1. Ca4Sb6O19 (space group I23): DFT-r2SCAN formation energy from the elements -2.1 eV per atom
2. Li₂GdYF₈ (space group I4̄): DFT-r2SCAN formation energy from the elements -4.0 eV per atom
3. NaCeIrH₆ (space group F4̄3m): DFT-r2SCAN formation energy from the elements -0.6 eV per atom
4. La₂TaO₄Cl₃ (space group Pmmn): DFT-r2SCAN formation energy from the elements -3.2 eV per atom
5. MgMoF₆ (space group C2/m): r²SCAN+U+rVV10 formation energy from the elements -3.1 eV per atom
6. iron monoantimonide (space group Pmma): r²SCAN+rVV10 formation energy from the elements 0.1 eV per atom [lab value: FeSb (P63/mmc): formation enthalpy = -10 kJ/mol (298 K)]
7. SrAu₉Al₃ (space group C2/m): DFT-r2SCAN formation energy from the elements -0.4 eV per atom
8. C₁₂H₁₂BIN₂O₃ (space group P1̄): r²SCAN+rVV10 formation energy from the elements -0.3 eV per atom
9. RbSn₃Cl₇ (space group C2/m): r²SCAN+rVV10 formation energy from the elements -1.4 eV per atom
10. Ba₆MgIn (space group I4/mmm): DFT-r2SCAN formation energy from the elements -0.2 eV per atom
11. Cs₂MnRhH₆ (space group P3̄m1): DFT-r2SCAN formation energy from the elements -0.3 eV per atom
12. VTe₄Br (space group C2/c): r²SCAN+rVV10 formation energy from the elements -0.3 eV per atom
13. Mn2FeAuN (space group P4/mmm): DFT-r2SCAN formation energy from the elements -0.4 eV per atom
14. Tl₃La₂USe₆ (space group C2/m): r²SCAN+rVV10 formation energy from the elements -1.5 eV per atom
15. ThTc₄Ge₂ (space group Cmmm): DFT-r2SCAN formation energy from the elements -0.5 eV per atom
16. RbAu5 (space group P6/mmm): DFT-r2SCAN formation energy from the elements -0.2 eV per atom
17. Li₂PbNpBr₈ (space group P1̄): r²SCAN+U formation energy from the elements -1.5 eV per atom
18. BaIrCuZn (space group R3m): DFT-r2SCAN formation energy from the elements -0.2 eV per atom
19. Sr6Gd2Al4O15 (space group C2): DFT-r2SCAN formation energy from the elements -3.3 eV per atom
20. LaAg(IO3)4 (space group Cc): r²SCAN+rVV10 formation energy from the elements -0.9 eV per atom
21. Tl₂PbHgCl₄ (space group C2/m): r²SCAN+rVV10 formation energy from the elements -1.1 eV per atom
22. FeSn₂Te₂F₂ (space group P4̄m2): DFT-r2SCAN formation energy from the elements -0.9 eV per atom
23. Ba2MnTiS6 (space group R-3m): DFT-r2SCAN formation energy from the elements -1.7 eV per atom
24. Nb₃Se₅Cl₇ (space group P2₁/m): r²SCAN+rVV10 formation energy from the elements -1.2 eV per atom